Calculated properties

## Nb2Zr3Hf3N8 [C2/m, no. 12], neutral carbon interstitial, 48-atom cell, from the pure elements
MS1 results
remark: doubtful: it includes the strain energy of another functional's geometry
defect formation energy: 6.1 eV

## Ge10Si5C [Pm], neutral Ge vacancy (site 6 of 10), 64-atom cell, from the pure elements
PBEsol results
defect formation energy: 1.7 eV

## marcasite FeS2 [Pnnm, no. 58], neutral sulfur monovacancy, 24-atom cell, Fe-rich
r²SCAN results
defect formation energy: 2.4 eV

## Hg2CdS3 [I-4m2, no. 119], neutral sulfur monovacancy (next to 2 Cd and 2 Hg), 30-atom cell, from the pure elements
PBEsol results
defect formation energy: 1.9 eV

## SrHf2N3 [Immm], neutral Hf interstitial, 30-atom cell, from the pure elements
r²SCAN results
defect formation energy: 6.0 eV

## AlPt7 [Fm-3m, no. 225], neutral aluminum monovacancy, 32-atom cell, Al-rich
vdW-DF-cx results
remark: doubtful: it includes the strain energy of another functional's geometry
defect formation energy: 3.3 eV

## AgIn2 [Fm-3m], neutral Ag vacancy, 24-atom cell, Ag-rich
MACE-MPA-0 (machine-learned potential) results
defect formation energy: 0.5 eV

## Ir2TaMg [P4/mmm, no. 123], neutral tantalum-on-iridium antisite defect, 32-atom cell, from the pure elements
OFR2 results
defect formation energy: 2.2 eV

## Bi2SrLi4 [R-3m, no. 166], neutral strontium monovacancy, 49-atom cell, from the pure elements
PET-OMat-S (machine-learned potential) results
defect formation energy: 2.9 eV

## ordered Sn0.0625Ge0.6875Si0.25 [P1, no. 1], neutral germanium monovacancy (site 11 of 11), 32-atom cell, from the pure elements
r2SCAN-L results
remark: doubtful: it includes the strain energy of another functional's geometry
defect formation energy: 2.7 eV

## Cd2Rb2SSe2 [C2/m, no. 12], neutral sulfur-on-selenium antisite defect, 28-atom cell, from the pure elements
PBEsol results
defect formation energy: 0.0 eV

## CuIr3La4 [Pmm2, no. 25], neutral iridium monovacancy (site 2 of 3), 32-atom cell, from the pure elements
HSE06 results
remark: doubtful: it includes the strain energy of another functional's geometry
defect formation energy: 1.0 eV

## ZnNi4Sc [F-43m, no. 216], neutral nickel monovacancy, 24-atom cell, from the pure elements
AM05 results
remark: doubtful: it includes the strain energy of another functional's geometry
defect formation energy: 1.8 eV

## ordered Mg0.625Zn0.375O [P3m1, no. 156], neutral magnesium monovacancy (site 2 of 5), 48-atom cell, from the pure elements
OFR2 results
remark: doubtful: it includes the strain energy of another functional's geometry
defect formation energy: 8.0 eV

## Al8PAs5Sb2 [Pm, no. 6], neutral arsenic-on-aluminum antisite defect (site 2 of 8), 48-atom cell, from the pure elements
PET-OMat-S (machine-learned potential) results
defect formation energy: 2.0 eV

## Al9Ag2Ti [P4/mmm, no. 123], neutral aluminum monovacancy (site 1 of 4), 48-atom cell, from the pure elements
OFR2 results
remark: doubtful: it includes the strain energy of another functional's geometry
defect formation energy: 0.8 eV

## ZnCu2I4 [P-42m, no. 111], neutral copper-on-zinc antisite defect, 28-atom cell, from the pure elements
r2SCAN+D3(BJ) results
remark: doubtful: it includes the strain energy of another functional's geometry
defect formation energy: 1.3 eV

## Ti4WIn3 [P4/mmm], neutral W vacancy, 32-atom cell, from the pure elements
r2SCAN+SOC results
remark: doubtful: it includes the strain energy of another functional's geometry
defect formation energy: 1.9 eV

## Mo5Nb7 [Cmmm, no. 65], neutral molybdenum monovacancy (next to 4 Mo and 4 Nb), 24-atom cell, Mo-rich
r2SCAN+rVV10 results
defect formation energy: 3.9 eV

## PtZrSe2Te2 [P3m1, no. 156], neutral zirconium monovacancy (next to 6 Se), 36-atom cell, from the pure elements
OFR2 results
remark: doubtful: it includes the strain energy of another functional's geometry
defect formation energy: 6.1 eV

## GeSi13 [Imm2], neutral Si vacancy (site 5 of 7), 70-atom cell, Ge-rich
SevenNet-l3i5 (machine-learned potential) results
defect formation energy: 2.1 eV

## Cu8CaAs4 [I4/m, no. 87], neutral interstitial copper, 26-atom cell, from the pure elements
PBEsol results
remark: doubtful: it relaxed to a cell whose proportions differ from the given one's by over 8%
defect formation energy: 0.8 eV

## InGaPSb [I212121], neutral Sb-on-P antisite, 32-atom cell, from the pure elements
OFR2 results
remark: doubtful: it includes the strain energy of another functional's geometry
defect formation energy: 0.5 eV

## CdPb2Te3 [P-3m1, no. 164], neutral cadmium monovacancy, 24-atom cell, from the pure elements
r2SCAN+rVV10 results
defect formation energy: 1.9 eV

## Pt2Sn2HfS10 [P3m1, no. 156], neutral copper interstitial, 45-atom cell, from the pure elements
r2SCAN+rVV10 results
defect formation energy: 0.5 eV

## TiZr2N [Immm, no. 71], neutral interstitial titanium, 36-atom cell, from the pure elements
PBEsol results
defect formation energy: 3.7 eV

## Hf2CSi [P63/mmc], neutral Hf interstitial, 32-atom cell, from the pure elements
MACE-MPA-0 (machine-learned potential) results
remark: doubtful
defect formation energy: 1.3 eV

## Pt3TeS2Se3 [Cm, no. 8], neutral sulfur-on-selenium antisite defect (site 3 of 3), 27-atom cell, from the pure elements
rVV10 results
defect formation energy: -0.2 eV

## Hf3SiO8 [P-43m, no. 215], neutral oxygen monovacancy (3-fold site), 48-atom cell, from the pure elements
HSE06 results
remark: doubtful
defect formation energy: 6.3 eV

## hcp Cd, neutral carbon interstitial, 36-atom cell, from the pure elements
r²SCAN results
defect formation energy: 4.0 eV

## BaInGe [P3m1], neutral C interstitial, 27-atom cell, from the pure elements
PBEsol results
defect formation energy: 2.7 eV

## Nb7Mo [P4/mmm], neutral Mo-on-Nb antisite (site 1 of 4), 32-atom cell, Mo-rich
r²SCAN results
defect formation energy: -0.2 eV